Task: estimate the rev-vdW-DF2 result for the reaction SiCl3N(CH3)2* → SiCl2N(CH3)2* + Cl* on Co/Si-terminated CoSi2(110).
Answer: d_TS(Si-Cl), breaking bond 2.21 Å, magnitude of the imaginary vibrational wavenumber at the saddle point, slab kept rigid 63 cm-1, net atomic Bader charges summed over the adsorbate in the transition state -0.19 e and ZPE difference between transition state and initial state 0.01 eV

Task: estimate the rev-vdW-DF2 result for scission of SiCl₃N(CH₃)₂* into SiCl₂N(CH₃)₂* and Cl* on the (011) face of IrSi terminated by Si (axes b < a < c).
Answer: d_TS(Si-Cl), breaking bond 2.13 Å, magnitude of the imaginary vibrational wavenumber at the saddle point, slab kept rigid 98 cm-1, net atomic Bader charges summed over the adsorbate in the transition state -0.22 e and ZPE difference between transition state and initial state -0.02 eV

Task: estimate the rev-vdW-DF2 result for the reaction SiCl* → Cl* + Si* on Si-terminated hexagonal MoSi2(10-11).
Answer: d_TS(Si-Cl), breaking bond 2.51 Å, magnitude of the imaginary vibrational wavenumber at the saddle point, slab kept rigid 99 cm-1, net atomic Bader charges summed over the adsorbate in the transition state -0.44 e and ZPE difference between transition state and initial state -0.02 eV

Q: What does rev-vdW-DF2 give for scission of SiCl₃* into SiCl₂* and Cl* on the (011) face of PtSi terminated by Si (axes b < a < c)?
A: The d_TS(Si-Cl), breaking bond is 2.69 Å, the magnitude of the imaginary vibrational wavenumber at the saddle point, slab kept rigid is 86 cm-1, the net atomic Bader charges summed over the adsorbate in the transition state is -0.29 e and the ZPE difference between transition state and initial state is -0.03 eV.